{"formula": "AgGa3As2Se2", "sg": "P-4m2", "xc": "mBJ", "calculated maximum gap around the Fermi energy [eV]": 1.080, "calculated E_LUMO − E_HOMO [eV]": 1.080}
{"formula": "SrCuF4", "sg": "I4/mcm", "case": "neutral vacancy on the F sublattice (VF), 24-atom cell", "xc": "HSE", "remark": "doubtful", "calculated maximum gap around the Fermi energy [eV]": 1.733}